Task: estimate the DFT (r2SCAN) result for cubic NaBaTiBiO6 (F-43m, #216) (-1% (001) biaxial strain) (remark: doubtful).
Answer: electron band mass 0.35 m_e

Q: What does vdW-DF-C09 give for SnGeSTe (#6) (under uniaxial strain of -1.5% in the [010] direction)?
A: The electron band mass is 0.28 m_e.

Task: estimate the rVV10 result for GeH<sub>3</sub>Cl (#36) (biaxially strained by +1% in the (001) plane).
Answer: electron band mass 0.51 m_e

Q: What does r2SCAN+D3(BJ) give for C5H9NSe3S (P1)?
A: The electron band mass is 1.61 m_e.

Task: estimate the WC result for AlLiO<sub>2</sub> (#194).
Answer: electron band mass 0.47 m_e

Q: What does M06-SX give for AgRb<sub>2</sub>Br<sub>7</sub> (#139)?
A: The electron band mass is 0.35 m_e.

Q: What does EV93 give for AgLi<sub>2</sub>F<sub>3</sub> (#164) (P = 1.5 GPa)?
A: The electron band mass is 1.18 m_e.

Task: estimate the WC result for B2PAs (R3m).
Answer: electron band mass 0.30 m_e

Task: estimate the SOGGA result for NbScPbBaO<sub>6</sub> (#146).
Answer: electron band mass 0.81 m_e

Task: estimate the GLLB-SC result for HfO<sub>2</sub> (#152).
Answer: electron band mass 0.65 m_e

Q: What does LAK give for ZrSn2S4Se2 (Cm) (+1.6% uniaxial strain along [010])?
A: The electron band mass is 0.79 m_e.

Task: estimate the DFT (r2SCAN) result for ZnSnAsP (I212121) (+3.6% uniaxial strain along [100], other dimensions held).
Answer: electron band mass 0.04 m_e

Q: What does HSE06+D3(BJ) give for oxammite (C<sub>2</sub>H<sub>10</sub>N<sub>2</sub>O<sub>5</sub>)?
A: The electron band mass is 1.68 m_e.

Q: What does DFT (LDA) give for AlGa<sub>2</sub>Sb<sub>2</sub>P (#44)?
A: The electron band mass is 0.25 m_e.

Task: estimate the hybrid DFT (HSE06) result for SnAgFrCl<sub>2</sub>F<sub>4</sub> (#5) (biaxially strained by +1.6% in the (001) plane).
Answer: electron band mass 0.58 m_e

Q: What does hybrid DFT (HSE06) give for In<sub>6</sub>AsN<sub>5</sub> (#157)?
A: The electron band mass is 0.05 m_e.

Task: estimate the DFT (LDA) result for ordered AlP<sub>0.6</sub>As<sub>0.4</sub> (#5) (remark: doubtful).
Answer: electron band mass 0.31 m_e

When CdS (wurtzite, zincblende) is measured, the electron mass is 0.21 m_e (300 K).
Task: estimate the DFT-PBEsol result for hawleyite (CdS).
Answer: electron band mass 0.11 m_e

Q: What does rev-vdW-DF2 give for Sn<sub>2</sub>HfSSe<sub>5</sub> (#156) (under uniaxial strain of -1.5% in the [1-100] direction)?
A: The electron band mass is 0.39 m_e.

Q: What does r2SCAN+D3(BJ) give for CH<sub>4</sub>N<sub>2</sub>Te (#18) (remark: doubtful)?
A: The electron band mass is 1.32 m_e.

Q: What does r2SCAN+D3(BJ) give for In<sub>3</sub>Se<sub>2</sub>S (#156)?
A: The electron band mass is 0.14 m_e.

Q: What does r2SCAN+D3(BJ) give for orthorhombic Sb<sub>2</sub>S<sub>3</sub>?
A: The electron band mass is 0.41 m_e.

In the lab, unstrained SiC (α, wurtzite, P63mc) shows an electron mass of 0.6 m_e.
Q: What does DFT (LDA) give for 8H-SiC (biaxially strained by -1.6% in the (11-20) plane)?
A: The electron band mass is 0.38 m_e.

Task: estimate the DFT (LDA) result for BiInSe<sub>2</sub> (#160) (under uniaxial strain of +0.5% in the [1-100] direction) (remark: doubtful: the k-points may have missed a band edge, or a crossing of bands).
Answer: electron band mass 0.19 m_e

Q: What does hybrid DFT (HSE06) give for cubic double perovskite NbAlSr<sub>2</sub>O<sub>6</sub> (biaxially strained by +0.75% in the (111) plane) (remark: doubtful: the result may have an error that comes from the set-up or the analysis)?
A: The electron band mass is 0.90 m_e.

Q: What does r2SCAN+rVV10 give for Zr<sub>3</sub>Ca<sub>4</sub>O<sub>10</sub> (#139) (P = 2 GPa)?
A: The electron band mass is 0.54 m_e.

Q: What does DFT-PBEsol give for GaKCs<sub>2</sub>F<sub>6</sub> (#225)?
A: The electron band mass is 0.48 m_e.

Q: What does r2SCAN+D3(BJ) give for C12F8AuN5O3 (C2) (remark: doubtful)?
A: The electron band mass is 4.84 m_e.

Task: estimate the DFT (r2SCAN) result for BiSc<sub>2</sub>LiO<sub>6</sub> (#146) (biaxially strained by -0.75% in the (0001) plane) (remark: doubtful).
Answer: electron band mass 0.79 m_e

Task: estimate the SCAN result for Sr<sub>3</sub>In<sub>3</sub>Ge<sub>2</sub>TaO<sub>14</sub> (#150).
Answer: electron band mass 0.41 m_e

Q: What does r2SCAN+D3(BJ) give for C11H15CuCl2N2O2 (P1) (at 2 GPa) (remark: doubtful)?
A: The electron band mass is 4.22 m_e.

Task: estimate the r2SCAN+D3(BJ) result for C6H2Br2N2O (P212121).
Answer: electron band mass 4.10 m_e